RbNaIn2Te4 (space group P4/mcc) was studied in r²SCAN+rVV10, where its crystal density equals 5.30 g cm⁻³, its energy relative to competing phases equals 3 meV/atom and its atomisation energy per atom equals 2.97 eV atom⁻¹.
HfPtAl (space group P6_3/mmc) was studied in DFT-r2SCAN, where its crystal density equals 13.02 g cm⁻³, its atomisation energy per atom equals 6.21 eV atom⁻¹ and its DOS(EF) equals 0.53 per eV per atom.
YOsGe (space group P4/nmm) was studied in DFT-r2SCAN, where its crystal density equals 9.75 g cm⁻³, its energy relative to competing phases equals 95 meV/atom, its atomisation energy per atom equals 5.93 eV atom⁻¹ and its DOS(EF) equals 0.68 per eV per atom.
Within DFT-r2SCAN, YCu4Hg (space group F-43m) is found to have a crystal density of 9.88 g cm⁻³, an energy relative to competing phases of -25 meV/atom, an atomisation energy per atom of 3.61 eV atom⁻¹ and a DOS(EF) of 0.44 per eV per atom.
Within DFT-PBE, silylsodium (space group R3m) is found to have a crystal density of 0.97 g cm⁻³ and an atomisation energy per atom of 2.51 eV atom⁻¹.
Within r²SCAN+rVV10, Sn2SbSe2I3 (space group Cmcm) is found to have a crystal density of 5.84 g cm⁻³ and an atomisation energy per atom of 2.79 eV atom⁻¹.
Within DFT-r2SCAN, Ca2LaP2 (space group I4mm) is found to have a crystal density of 3.02 g cm⁻³, an energy relative to competing phases of 130 meV/atom, an atomisation energy per atom of 4.25 eV atom⁻¹ and a DOS(EF) of 0.15 per eV per atom.
As measured, Co(OH)2 (β, C6 type, P-3m1) has a density of 3.81 g/cm³. cobalt dihydroxide (space group P2_12_12_1) was studied in DFT-r2SCAN, where its crystal density equals 3.00 g cm⁻³, its energy relative to competing phases equals 61 meV/atom and its atomisation energy per atom equals 4.06 eV atom⁻¹.
BaYCuS3 (space group Cmcm) was studied in r²SCAN+rVV10, where its crystal density equals 4.69 g cm⁻³, its energy relative to competing phases equals -62 meV/atom and its atomisation energy per atom equals 5.33 eV atom⁻¹.
Within r²SCAN+D4, Nb2I7Br (space group Cm) is found to have a crystal density of 5.26 g cm⁻³.
Within DFT-r2SCAN, Na2Ag2F9 (space group C2) is found to have a crystal density of 3.89 g cm⁻³, an energy relative to competing phases of 66 meV/atom and an atomisation energy per atom of 2.90 eV atom⁻¹.
In experiments on HfN (Fm-3m), the density is 14 g/cm³ (theoretical density). In experiments on HfN (NaCl type, Fm-3m), the cohesive energy is 8.03 eV per atom. hafnium(III) nitride (space group P6_3/mmc) was studied in DFT-r2SCAN, where its crystal density equals 13.55 g cm⁻³, its atomisation energy per atom equals 7.34 eV atom⁻¹ and its DOS(EF) equals 0.167 per eV per atom.
Experimentally, LaRhO3 (Pnma) has a density of 7.866 g/cm³ (perovskite, from unit-cell volume). LaRhO3 (space group Pnma) was studied in DFT-r2SCAN, where its crystal density equals 7.68 g cm⁻³, its energy relative to competing phases equals -70 meV/atom and its atomisation energy per atom equals 5.97 eV atom⁻¹.
In the lab, Fe2O3 (hematite, R-3c) shows a density of 5.1 g/cm³ (natural mineral). Within r²SCAN+U, diiron trioxide (space group C2/m) is found to have a crystal density of 4.84 g cm⁻³ and an energy relative to competing phases of 57 meV/atom.
Within r²SCAN+rVV10, Rb2Ni4O8(NO3) (space group P3m1) is found to have a crystal density of 3.72 g cm⁻³, an energy relative to competing phases of 2 meV/atom, an atomisation energy per atom of 4.33 eV atom⁻¹ and a DOS(EF) of 0.10 per eV per atom.
CsAgF5 (space group P2_1) was studied in DFT-r2SCAN, where its crystal density equals 4.36 g cm⁻³, its energy relative to competing phases equals 26 meV/atom and its atomisation energy per atom equals 2.81 eV atom⁻¹.
Sr2MnTeO6 (space group P21/c) was studied in r²SCAN+U, where its crystal density equals 5.78 g cm⁻³ and its energy relative to competing phases equals -39 meV/atom.
Within DFT-r2SCAN, LuPt2In (space group Imm2) is found to have a crystal density of 15.19 g cm⁻³, an energy relative to competing phases of 42 meV/atom, an atomisation energy per atom of 5.54 eV atom⁻¹ and a DOS(EF) of 0.41 per eV per atom.
Within DFT-PBE, CsZn4P3 (space group P4/mmm) is found to have a crystal density of 4.59 g cm⁻³, an energy relative to competing phases of -41 meV/atom and an atomisation energy per atom of 2.27 eV atom⁻¹.
NbOF (space group R3m) was studied in DFT-PBE, where its crystal density equals 5.14 g cm⁻³, its energy relative to competing phases equals 227 meV/atom and its atomisation energy per atom equals 6.12 eV atom⁻¹.
Within DFT-r2SCAN, PtHg4 (space group Im-3m) is found to have a crystal density of 13.36 g cm⁻³, an energy relative to competing phases of -86 meV/atom, an atomisation energy per atom of 1.66 eV atom⁻¹ and a DOS(EF) of 0.21 per eV per atom.
As measured, OsPS (P21/c) has a density of 9.24 g/cm³ (arsenopyrite type, 298 K, X-ray density). Within DFT-r2SCAN, OsPS (space group P2_1/c) is found to have a crystal density of 9.11 g cm⁻³, an energy relative to competing phases of 113 meV/atom and an atomisation energy per atom of 5.27 eV atom⁻¹.
Er2NiSb2 (space group R3m) was studied in DFT-r2SCAN, where its crystal density equals 8.83 g cm⁻³, its energy relative to competing phases equals 7 meV/atom and its DOS(EF) equals 0.09 per eV per atom.
In the lab, ZrO2 (P21/c) shows a density of 5.7 g/cm³ (monoclinic) and a cohesive energy of 7.59 eV per atom (atomization enthalpy at 298 K, from measured heats, thermochemical cycle). Within DFT-PBE, monoclinic zirconium(IV) oxide (space group P2_1/c) is found to have a crystal density of 5.67 g cm⁻³, an energy relative to competing phases of -325 meV/atom and an atomisation energy per atom of 7.57 eV atom⁻¹.
HfNCl (space group R-3m) was studied in DFT-PBE, where its crystal density equals 6.54 g cm⁻³, its energy relative to competing phases equals -142 meV/atom and its atomisation energy per atom equals 6.21 eV atom⁻¹.
Within r²SCAN+U+rVV10, NaMnRuBr6 (space group P312) is found to have a crystal density of 4.78 g cm⁻³.
LiTmF4 (space group P2_1/m) was studied in DFT-r2SCAN, where its crystal density equals 6.52 g cm⁻³.
Cs2MnFeO4 (space group I-4) was studied in r²SCAN+U, where its crystal density equals 5.06 g cm⁻³.
CsCd4As3 (space group R-3m) was studied in DFT-r2SCAN, where its crystal density equals 5.91 g cm⁻³, its atomisation energy per atom equals 2.05 eV atom⁻¹ and its DOS(EF) equals 0.01 per eV per atom.
LiGdSiO4 (space group I-4) was studied in DFT-PBE, where its crystal density equals 5.27 g cm⁻³ and its atomisation energy per atom equals 6.08 eV atom⁻¹.
BaTaIr5B2 (space group P4/mmm) was studied in DFT-PBE, where its crystal density equals 14.34 g cm⁻³, its atomisation energy per atom equals 7.02 eV atom⁻¹ and its DOS(EF) equals 0.20 per eV per atom.
NiZn2 (space group P4/mmm) was studied in DFT-r2SCAN, where its crystal density equals 7.20 g cm⁻³, its energy relative to competing phases equals 29 meV/atom, its atomisation energy per atom equals 2.72 eV atom⁻¹ and its DOS(EF) equals 0.33 per eV per atom.